{"compound": "tetragonal GaHg2CuTe4", "space_group": "I-42m", "method": "the study of doping limits (r²SCAN, against HSE06's band edges)", "n-type doping limit below the CBM [eV]": -0.05, "p-type pinning energy relative to the VBM [eV]": 0.05, "min(n-type doping limit below CBM, p-type doping limit above VBM) [eV]": -0.05}
{"compound": "Sc2Zr2N3", "space_group": "C2/m", "system": "(201) surface", "method": "r2SCAN", "WF [eV]": 3.23}
{"compound": "monoclinic TiCaGeO5", "space_group": "C2/c", "method": "r2SCAN", "rigidity modulus [GPa]": 37, "elastic modulus [GPa]": 101}
{"compound": "monoclinic GeC6P2H18Cl4(102) slab", "space_group": "P21/c", "method": "r²SCAN+rVV10", "surface formation energy [J m-2]": 0.16}
{"compound": "orthorhombic GaBi3O6(110) slab", "space_group": "Cmc21", "method": "r2SCAN", "VBM depth below vacuum [eV]": 5.57}
{"compound": "monoclinic Al3Au2La(11-3) slab", "space_group": "C2/m", "method": "the study of adsorption in HSE06+D4 (starting from r²SCAN's structures)", "adsorption energy E_ads of OH calculated using HSE06 with the D4 dispersion correction [eV]": -1.62, "ΔE_ads of Cl (HSE06-D4) [eV]": -2.12, "HSE06+D4 adsorption energy difference ΔE_Cl* − ΔE_OH* [eV]": -0.50}
{"compound": "orthorhombic nickel orthovanadate (Ni3V2O8)", "space_group": "Cmce", "system": "(130) facet", "method": "r²SCAN+U", "surface formation energy [J m-2]": 1.14}
{"compound": "hexagonal Ir3MnY2", "space_group": "P63/mmc", "method": "r2SCAN", "D_calc [g/cc]": 12.59, "formation energy with respect to competing phases [meV atom⁻¹]": 18, "E_coh [eV atom⁻¹]": 6.28, "N(EF) [per eV per atom]": 0.65}
{"compound": "tetragonal zirconium orthogermanate (ZrGeO4)", "space_group": "I41/a", "system": "(112) facet", "method": "r2SCAN", "semilocal IP [eV]": 8.42, "E_vac − E_CBM (semilocal DFT) [eV]": 3.83}
{"compound": "orthorhombic Ti4MgCa23O32", "space_group": "Cmmm", "method": "r²SCANh", "net spin moment [μB/atom]": 0.00}
{"compound": "tetragonal CuTa2(301) slab", "space_group": "I4/mcm", "method": "r2SCAN", "surface formation energy [J m-2]": 2.80}
{"compound": "monoclinic In2Na2SiS6", "space_group": "Cc", "method": "r²SCAN+rVV10", "ΔEf [eV atom⁻¹]": -1.02}
{"compound": "InB15As8P8", "space_group": "C2", "system": "(10-1) surface", "method": "r2SCAN", "surface formation energy [J m-2]": 1.46}
{"compound": "hexagonal Hf3Se2(10-10) slab", "space_group": "P63/mmc", "method": "r²SCAN+D4", "surface formation energy [J m-2]": 1.69}
{"compound": "Nb5SiB2", "space_group": "I4/mcm", "method": "r2SCAN", "ΔEf [eV atom⁻¹]": -0.73}
{"compound": "AgCd2GaS4", "space_group": "Pmn21", "method": "G0W0@r²SCAN (with r²SCAN's spin-orbit coupling added)", "computed energy difference between the lowest direct and fundamental quasiparticle gaps (G₀W₀ including spin–orbit coupling) [eV]": 0.00}
{"compound": "In3VO6", "space_group": "R-3", "method": "HSE06", "net spin moment [μB/atom]": 0.00}
{"compound": "tetragonal ordered ZnTe0.8Se0.2(121) slab", "space_group": "I-4", "method": "r²SCAN+rVV10", "surface formation energy [J m-2]": 0.61}
{"compound": "tetragonal Tl2AuLa", "space_group": "I4/mmm", "method": "r²SCAN+rVV10", "rigidity modulus [GPa]": 19, "elastic modulus [GPa]": 53}
{"compound": "Nb3AlC2", "space_group": "P63/mmc", "method": "r²SCAN+rVV10", "mean atomic volume [A^3/atom]": 13.4}
{"compound": "3R-tantalum carbosulfide", "space_group": "R-3m", "method": "r²SCAN+D4", "exfoliation energy [meV/Å^2]": 18.91}
{"compound": "MgMo2O4", "space_group": "Fd-3m", "method": "r²SCAN+U", "D_calc [g/cc]": 5.49, "formation energy with respect to competing phases [meV atom⁻¹]": -4}
{"compound": "orthorhombic Cu4Ca3Ge4", "space_group": "Immm", "method": "r²SCAN+rVV10", "surface energy γ of the lowest-energy face in its most stable termination [J m-2]": 0.73, "work function ϕ of the energetically favoured termination of the easiest-to-form crystal face [eV]": 2.62}
{"compound": "monoclinic Ga2Ag2Se3S", "space_group": "C2", "method": "HSE06+D3", "ΔEf [eV atom⁻¹]": -0.55}
{"compound": "Ca7FeTa32O88", "space_group": "C2", "method": "r2SCAN", "mean atomic volume [A^3/atom]": 12.9}
{"compound": "tetragonal MnZn4Te4Se", "space_group": "I-4", "method": "r²SCAN+rVV10", "maximum on-site magnetic moment [μB]": 4.34, "volume magnetization μ0M [T]": 0.00, "energy change from FM to the most stable non-FM ordering [meV per magnetic atom]": -5}
{"compound": "CsIn2Br3", "space_group": "Pmc21", "method": "r²SCAN+rVV10", "rigidity modulus [GPa]": 6, "elastic modulus [GPa]": 16}
{"compound": "delafossite YCuO2", "space_group": "R-3m", "system": "interstitial Co", "method": "r2SCAN", "remark": "with one Cu atom pushed out of its site", "volume change on inserting one Co atom [Å³]": 1.0}
{"compound": "monoclinic Cd5Co2Hf4", "space_group": "P2/m", "method": "r2SCAN", "mean atomic volume [A^3/atom]": 19.5}
{"compound": "triclinic MoSb3C8N8H20F24", "space_group": "P1", "method": "r²SCAN+rVV10", "ΔEf [eV atom⁻¹]": -1.29}
{"compound": "tetragonal Be3Co4Ti", "space_group": "P4/mmm", "method": "r2SCAN", "rigidity modulus [GPa]": 126, "elastic modulus [GPa]": 315}
{"compound": "AgMg2InTe4", "space_group": "I-42m", "system": "(001) surface, sites: 1", "method": "the study of adsorption in the RPA (on RPBE's orbitals and r²SCAN+rVV10's structures)", "RPA adsorption energy of H [eV]": 1.44}